Within HSE06, interstitial H near the interface of orthorhombic HfO2(100) on amorphous Al2O3 (0.7 Å into the orthorhombic HfO2 from interface 1, bonded to 1 O at charge +1, bonded to 2 Hf at charge -1) (remark: one site in one model; shallow levels aren't counted; its depth differs with its charge) is found to have a stable charge state with the Fermi level at the VBM of orthorhombic HfO2 of 1 e and a most stable charge state for EF at the conduction band minimum of orthorhombic HfO2 of -1 e.